{"formula": "skutterudite-type NiSb3", "xc": "DFT (r2SCAN)", "400–700 nm absorption cross section per volume of a sphere in water in the small-particle limit [μm²/μm³]": 12, "700–1350 nm absorption cross section per volume of a sphere in water in the small-particle limit [μm²/μm³]": 3.7}
{"formula": "Ag2BaGa", "sg": "P63/mmc", "xc": "DFT (r2SCAN)", "400–700 nm absorption cross section per volume of a sphere in water in the small-particle limit [μm²/μm³]": 37, "700–1350 nm absorption cross section per volume of a sphere in water in the small-particle limit [μm²/μm³]": 5.3}